DFT results

[PBEsol] low-cristobalite SiO₂(101) (single-silanol coverage: 4.9 nm⁻²), band of the Si-O stretch of OH bonded to Si (one mode per cell) at the reacting site after the step O-H* + Ru(EtCp)(dmpd) → O-Ru(EtCp)* + Hdmpd (dmpd = 2,4-dimethylpentadienyl), 1.6 nm² cell (remark: not checked against measurements; the product may have lower forms; rough, from few k-points): absolute IR intensity A per cell (E ∥ surface, both directions summed) = 240 km/mol
[r2SCAN+rVV10] Si(110) slab with a single H atom adsorbed on every top-layer atom, band of the antisymmetric C-H stretch of CH3 bonded to Si (6 modes per cell) at the reacting site after the step Si-H* + SiMe3(NMe2) → Si-SiMe3* + HNMe2, 1.3 nm² cell (remark: not checked against measurements; the product may have lower forms): IR band intensity per simulation cell (electric field along the surface normal) = 13 km/mol
[r2SCAN+rVV10] bare Ru(0001), band of the symmetric C-H stretch of CH3 bonded to Al and Ru (one mode per cell) at the reacting site after the step AlMe3 → AlMe2* + Me*, 1.0 nm² cell (remark: not checked against measurements; the product may have lower forms): IR band intensity per simulation cell (electric field along the surface normal) = 0.1 km/mol
[PBEsol] NH₂/NH-terminated β-Si₃N₄(0001) (6.0 NH₂ nm⁻², 6.0 NH nm⁻²), band of the symmetric stretch of H bonded to two B (one mode per cell) at the reacting site after the step N-H* + B2H6 → N-B2H5* + H2, 1.5 nm² cell (remark: not checked against measurements; the product may have lower forms): IR band intensity per simulation cell (electric field along the surface normal) = 5.1 km/mol
[r2SCAN+rVV10] HfO₂(1̄11) (monoclinic, hydroxylated, terminal OH 2.3/nm², bridging OH 2.3/nm²), band of the torsion of OH bonded to Hf (mixed with the motion of the slab's own bonds; one mode per cell) at the reacting site before the step O-H* + Si2Cl6 → O-Si(SiCl3)Cl2* + HCl (SiCl3 = trichlorosilyl), 1.3 nm² cell (remark: not checked against measurements; less sure, as it couples to atoms that were held): IR band intensity per simulation cell (electric field along the surface normal) = 21 km/mol
[rev-vdW-DF2] amorphous Al₂O₃ with 7.2 OH/nm², band of the O-H stretch of hydrogen-bonded OH bonded to three Al (one mode per cell) at the reacting site before the step O-H* + HfCl4 → O-HfCl3* + HCl, 1.1 nm² cell (remark: not checked against measurements; one small patch, and a learned potential made the glass; other bonds also changed, which the equation doesn't show): IR band intensity per simulation cell (electric field along the surface normal) = 2.5 km/mol
[PBEsol] ZnS(110) (B3 structure) with a partially dissociated H₂S layer (1:1 with surface Zn, one-third present as SH + H), band of the bend of SH bonded to Hf and Zn (the 4th highest in wavenumber of 4 such; one mode per cell) at the reacting site after the step S-H* + HfCl4 → S-HfCl3* + HCl, 1.2 nm² cell (remark: not checked against measurements; the product may have lower forms; less sure, as it couples to atoms that were held; rough, from few k-points): absolute IR intensity A per cell (E ∥ surface, both directions summed) = 9.6 km/mol
[r2SCAN+rVV10] bare molybdenum (110) substrate, band of the up-and-down vibration of H bonded to three Mo (mixed with the in-plane vibration of H bonded to three Mo; 3 modes per cell) at the reacting site after the step SiH2* → SiH* + H* (earlier: SiH4 dissociates at its bond to H, then the fragment gives H to the face), 1.1 nm² cell (remark: not checked against measurements; the product may have lower forms): IR band intensity per simulation cell (electric field along the surface normal) = 0.2 km/mol